Within r²SCAN, Zr on amorphous Al2O3 (remark: a learned potential made the glass) is found to have a vacuum work function of the separated metal slab of 3.417 eV and a rigid work of separation of 3.428 J/m^2.